First-principles data

Formula & Symmetry & System & Method & Remark & Formation energy [eV] \\
\hline
BeMgS$_4$Zn$_2$ & R3m & point defect $\mathrm{Va_{Mg}}$ (q = 0), 32 atoms per supercell, pure elements as reference & PBEsol+D3 & doubtful: it includes the strain energy of another functional's geometry & 5.42 \\
HfO$_6$Pb$_2$Ti & Pmm2 & point defect $\mathrm{Ti_{Pb}}$ (q = 0), 30 atoms per supercell, pure elements as reference & PBE & doubtful: it includes the strain energy of another functional's geometry & -1.26 \\
Ge$_2$HfS$_2$Zr & P4mm & point defect $\mathrm{Va_{Hf}}$ (q = 0), 24 atoms per supercell, pure elements as reference & PBE & - & 2.97 \\
rhombohedral Sb$_2$Se$_3$ & R$\bar{3}$m & point defect $\mathrm{Va_{Sb}}$ (q = 0), Sb-rich limit, 35-atom supercell & PET-OMAD-S+D3(BJ) (machine-learned potential) & - & 1.34 \\
GeSi$_9$ & Cm & point defect $\mathrm{Va_{Si}}$ (q = 0) (site 8 of 9), Ge-rich limit, 30-atom supercell & PBE & doubtful & 3.46 \\
AuGaSb$_2$Te$_5$ & P3m1 & point defect $\mathrm{Va_{Ga}}$ (q = 0), 36 atoms per supercell, pure elements as reference & r2SCAN+rVV10 & doubtful: it includes the strain energy of another functional's geometry & 1.03 \\
CdHgSeTe & Pmm2 & point defect $\mathrm{Va_{Se}}$ (q = 0), 32 atoms per supercell, pure elements as reference & PET-OMAD-S (machine-learned potential) & - & 1.68 \\
Bi$_2$SeTe$_2$ & R3m & point defect $\mathrm{Va_{Bi}}$ (q = 0) (next to 6 Te), 35 atoms per supercell, pure elements as reference & PBE+D3(BJ) & doubtful & 2.49 \\
N$_2$NbTa & Pmm2 & point defect $\mathrm{Ta_{Nb}}$ (q = 0), 32 atoms per supercell, pure elements as reference & PBE & - & 0.06 \\
L11 CuPt & R$\bar{3}$m & point defect $\mathrm{Va_{Cu}}$ (q = 0), Pt-rich limit, 32-atom supercell & PET-OMat-S (machine-learned potential) & - & 0.77 \\
Cd$_4$MgSe$_6$Zn & Cm & point defect $\mathrm{Mg_{i}}$ (q = 0), 36 atoms per supercell, pure elements as reference & PBEsol & - & 0.35 \\
calcite CaCO3 & R-3c & neutral C vacancy, 30-atom cell, from the pure elements & PBEsol & - & 6.66 \\
MoSe$_4$W & Pmma & point defect $\mathrm{Va_{Se}}$ (q = 0) (next to 2 Mo and 1 W), 24 atoms per supercell, pure elements as reference & rVV10 & - & 2.87 \\
AlCo & P2$_1$3 & point defect $\mathrm{Al_{Co}}$ (q = 0), Al-rich limit, 32-atom supercell & MACE-MPA-0 (machine-learned potential) & - & -0.78 \\
AlAsGaN & P3m1 & point defect $\mathrm{Va_{N}}$ (q = 0) (next to 1 Al), 36 atoms per supercell, pure elements as reference & PBE & - & 1.78 \\
AlGa$_3$P$_4$ & Pmm2 & point defect $\mathrm{Al_{Ga}}$ (q = 0) (site 2 of 2), 32 atoms per supercell, pure elements as reference & LDA & doubtful: it includes the strain energy of another functional's geometry & -0.40 \\
Ga$_5$InP$_6$ & P3m1 & point defect $\mathrm{Va_{P}}$ (q = 0) (site 1 of 6), 36 atoms per supercell, pure elements as reference & PBE & - & 3.31 \\
CGe$_7$ & P3m1 & point defect $\mathrm{Va_{Ge}}$ (q = 0) (site 7 of 7), Ge-rich limit, 32-atom supercell & PBEsol & - & 2.22 \\
Hf$_3$S$_5$Se$_3$Zr & Pm & point defect $\mathrm{Va_{S}}$ (q = 0) (site 4 of 5), 24 atoms per supercell, pure elements as reference & PBE+D3(BJ) & - & 4.31 \\
La2Al2I & P63/mmc & neutral La vacancy, 40-atom cell, from the pure elements & PBEsol & - & 2.82 \\
Br$_3$ClK$_4$ & Im$\bar{3}$m & point defect $\mathrm{K_{i}}$ (q = 0), 32 atoms per supercell, pure elements as reference & PBE & doubtful: it includes the strain energy of another functional's geometry & 3.40 \\
Sc3InN4 & I4/mmm & neutral Sc vacancy (site 1 of 2), 32-atom cell, from the pure elements & PBEsol & - & 9.26 \\
CuPt-ordered AsGa$_2$P & R3m & point defect $\mathrm{Va_{P}}$ (q = 0), 28 atoms per supercell, pure elements as reference & PET-MAD-S 1.6 (machine-learned potential) & - & 3.74 \\
GaInO$_3$ & Cm & point defect $\mathrm{Va_{In}}$ (q = 0) (4-fold site), 30 atoms per supercell, pure elements as reference & LDA & doubtful: it includes the strain energy of another functional's geometry & 8.84 \\